{"compound": "NW", "space_group": "No. 194", "method": "HISS", "remark": "doubtful: it includes the strain energy of another functional's geometry", "energy difference ΔE with respect to the Cm phase [meV/atom]": 224.9}